Relaxed structures from a DFT study of the reaction (CH3)3CNH2* → CH3C(CH2)(CH3)NH2* + H* on Ir(111) precovered with 3.1 acac per nm²

They can include metastable forms and reference structures, such as a clean host or a free molecule. Learned potentials proposed many of the starting structures, and made any amorphous part.

A slab (C25H35Ir150O10), relaxed in rev-vdW-DF2 with the first 100 atoms held:
220
Lattice="13.643 0 0 -6.8215 11.8152 0 0 0 30" pbc="T T F"
Ir 1.364 0.788 6
Ir 4.093 0.788 6
Ir 6.821 0.788 6
Ir 9.55 0.788 6
Ir 12.279 0.788 6
Ir 0 3.151 6
Ir 2.729 3.151 6
Ir 5.457 3.151 6
Ir 8.186 3.151 6
Ir 10.914 3.151 6
Ir -1.364 5.514 6
Ir 1.364 5.514 6
Ir 4.093 5.514 6
Ir 6.822 5.514 6
Ir 9.55 5.514 6
Ir -2.729 7.877 6
Ir 0 7.877 6
Ir 2.729 7.877 6
Ir 5.457 7.877 6
Ir 8.186 7.877 6
Ir -4.093 10.24 6
Ir -1.364 10.24 6
Ir 1.364 10.24 6
Ir 4.093 10.24 6
Ir 6.822 10.24 6
Ir 0 0 8.228
Ir 2.729 0 8.228
Ir 5.457 0 8.228
Ir 8.186 0 8.228
Ir 10.914 0 8.228
Ir -1.364 2.363 8.228
Ir 1.364 2.363 8.228
Ir 4.093 2.363 8.228
Ir 6.822 2.363 8.228
Ir 9.55 2.363 8.228
Ir -2.729 4.726 8.228
Ir 0 4.726 8.228
Ir 2.729 4.726 8.228
Ir 5.457 4.726 8.228
Ir 8.186 4.726 8.228
Ir -4.093 7.089 8.228
Ir -1.364 7.089 8.228
Ir 1.364 7.089 8.228
Ir 4.093 7.089 8.228
Ir 6.821 7.089 8.228
Ir -5.457 9.452 8.228
Ir -2.729 9.452 8.228
Ir 0 9.452 8.228
Ir 2.729 9.452 8.228
Ir 5.457 9.452 8.228
Ir 0 1.575 10.456
Ir 2.729 1.575 10.456
Ir 5.457 1.575 10.456
Ir 8.186 1.575 10.456
Ir 10.914 1.575 10.456
Ir -1.364 3.938 10.456
Ir 1.364 3.938 10.456
Ir 4.093 3.938 10.456
Ir 6.822 3.938 10.456
Ir 9.55 3.938 10.456
Ir -2.729 6.301 10.456
Ir 0 6.301 10.456
Ir 2.729 6.301 10.456
Ir 5.457 6.301 10.456
Ir 8.186 6.301 10.456
Ir -4.093 8.665 10.456
Ir -1.364 8.665 10.456
Ir 1.364 8.665 10.456
Ir 4.093 8.665 10.456
Ir 6.821 8.665 10.456
Ir -5.457 11.027 10.456
Ir -2.729 11.027 10.456
Ir 0 11.027 10.456
Ir 2.729 11.027 10.456
Ir 5.457 11.027 10.456
Ir 1.364 0.788 12.684
Ir 4.093 0.788 12.684
Ir 6.821 0.788 12.684
Ir 9.55 0.788 12.684
Ir 12.279 0.788 12.684
Ir 0 3.151 12.684
Ir 2.729 3.151 12.684
Ir 5.457 3.151 12.684
Ir 8.186 3.151 12.684
Ir 10.914 3.151 12.684
Ir -1.364 5.514 12.684
Ir 1.364 5.514 12.684
Ir 4.093 5.514 12.684
Ir 6.822 5.514 12.684
Ir 9.55 5.514 12.684
Ir -2.729 7.877 12.684
Ir 0 7.877 12.684
Ir 2.729 7.877 12.684
Ir 5.457 7.877 12.684
Ir 8.186 7.877 12.684
Ir -4.093 10.24 12.684
Ir -1.364 10.24 12.684
Ir 1.364 10.24 12.684
Ir 4.093 10.24 12.684
Ir 6.822 10.24 12.684
Ir 0.007 0.006 14.909
Ir 5.447 0.005 14.901
Ir 8.172 0.01 14.927
Ir 10.927 0.012 14.929
Ir 1.371 2.359 14.894
Ir 4.083 2.37 14.913
Ir 6.827 2.369 14.932
Ir 12.273 2.367 14.911
Ir -0.007 4.738 14.894
Ir 2.721 4.737 14.926
Ir 5.444 4.71 14.948
Ir 8.18 4.707 14.913
Ir 10.907 4.722 14.896
Ir -4.09 7.088 14.929
Ir -1.356 7.089 14.893
Ir 1.359 7.081 14.885
Ir 4.099 7.079 14.895
Ir 6.825 7.092 14.911
Ir -2.743 9.467 14.93
Ir -0.012 9.466 14.885
Ir 2.734 9.453 14.87
Ir 5.492 9.462 14.911
Ir -4.096 11.809 14.897
Ir 9.549 2.362 14.979
Ir -5.436 9.467 14.965
Ir 2.719 1.535 17.042
Ir -1.317 8.633 17.043
Ir 1.372 8.671 17.038
Ir 4.063 8.668 17.032
Ir 0.009 1.608 17.103
Ir 5.442 1.575 17.094
Ir 8.179 1.553 17.137
Ir 10.92 1.589 17.144
Ir 1.332 3.918 17.108
Ir 4.031 3.918 17.138
Ir 6.798 3.928 17.113
Ir -1.377 3.957 17.05
Ir -2.684 6.311 17.111
Ir 2.732 6.348 17.067
Ir 5.461 6.305 17.113
Ir 8.172 6.293 17.054
Ir 6.833 8.639 17.102
Ir -4.063 8.675 17.149
Ir 0.016 10.958 17.09
Ir 2.728 10.995 17.053
Ir 5.426 10.971 17.088
Ir 9.563 4.014 17.245
Ir 0.042 6.282 17.254
Ir -5.492 11.073 17.275
Ir -2.703 11.051 17.253
O 2.347 6.492 19.049
O 5.817 10.902 19.046
C 0.014 1.215 19.148
C 5.487 1.169 19.138
C -3.098 6.083 19.141
O -0.463 10.755 19.055
O 7.905 1.447 19.231
O 6.726 4.022 19.171
C 1.292 4.356 19.158
C 9.438 5.004 19.157
C 1.097 5.906 19.152
O 8.203 5.862 19.198
C 5.74 6.224 19.206
O 6.782 8.39 19.239
C -6.582 11.489 19.177
C -1.645 11.46 19.178
O 11.251 1.552 19.259
O 3.676 3.874 19.265
O -3.943 8.361 19.251
H 4.82 5.784 19.615
C 5.814 7.639 19.589
H 0.849 1.705 19.672
H 4.697 1.731 19.659
H 0.432 3.901 19.676
C 6.864 5.261 19.672
H -2.228 5.66 19.665
C 6.795 1.416 19.808
C 12.369 1.521 19.823
C 2.555 3.96 19.828
C -3.507 7.341 19.829
H 10.58 3.573 20.19
H 0.101 7.543 20.154
H -5.416 9.989 20.236
H -2.933 10.049 20.204
H 8.854 3.225 20.263
C 9.591 4.031 20.303
C 0.354 6.49 20.346
H 3.781 7.778 20.27
H 4.749 9.307 20.415
C -5.865 10.972 20.413
C -2.417 10.994 20.396
C 4.766 8.214 20.498
H -0.563 5.926 20.564
H -5.086 11.678 20.724
H -3.157 11.746 20.692
C 6.875 5.253 21.207
H 1.007 6.451 21.24
H -1.711 10.842 21.234
H 7.042 10.866 21.233
C 6.81 1.524 21.305
C 12.378 1.777 21.307
C 2.529 3.659 21.302
H 9.558 4.532 21.288
C -3.348 7.438 21.32
H -0.871 2.793 21.49
H 1.846 2.817 21.499
H -2.277 7.596 21.54
H 5.019 7.929 21.538
H 6.076 2.275 21.631
H 7.507 4.458 21.611
H 5.844 5.085 21.553
H 7.216 6.226 21.589
H 6.509 0.557 21.737
H 11.364 1.711 21.718
H 7.811 1.783 21.671
H 3.533 3.409 21.669
H -3.92 8.285 21.719
H -0.594 1.073 21.82
H -3.645 6.503 21.813
H 2.133 4.527 21.854
